First-principles data

Compound  Space group  System  Functional  Remark  Result
In$_2$Al$_2$P$_3$Sb  #160  same cell size and shape as Ga$_2$Al$_2$P$_3$Sb  r²SCAN  -  softest optical mode frequency at q = 0 (negative if unstable) 30.66 cm-1
Ga$_4$AlAs$_2$P$_3$  #44  -  r²SCAN  -  softest optical mode frequency at q = 0 (negative if unstable) 71.93 cm-1; lattice thermal conductivity (κ$_{xx}$ + κ$_{yy}$ + κ$_{zz}$)/3 at room temperature 37.03 W/mK; directionally averaged lattice thermal conductivity at room temperature without isotope scattering 38.10 W/mK
HfIrCu  #63  +0.8% equibiaxial strain in (010)  PBEsol  -  softest optical mode frequency at q = 0 (negative if unstable) 84.20 cm-1
Cd2Be2S3Se  Amm2  at 10 GPa  PBEsol  -  softest optical mode frequency at q = 0 (negative if unstable) 34.50 cm-1; mean clamped-ion dielectric constant 6.452; static refractive index n(0) averaged over directions 2.540
FePt$_2$Ni  #123  uniaxial [001] strain of -2.25%, laterally clamped  HSE06  doubtful: the result may have an error that comes from the set-up or the analysis  softest optical mode frequency at q = 0 (negative if unstable) 114.6 cm-1
Ga3B4P7  I-4m2  -3% biaxial strain in the (100) plane  PBEsol  -  softest optical mode frequency at q = 0 (negative if unstable) 79.30 cm-1
Li2MgSnSe2Te2  C2  -  PET-OMat-S (machine-learned potential)  -  softest optical mode frequency at q = 0 (negative if unstable) 52.70 cm-1
WCl3  R-3c  -  HSE06  doubtful: a missing or small moment may come from starting with too little spin, or none  softest optical mode frequency at q = 0 (negative if unstable) 89.86 cm-1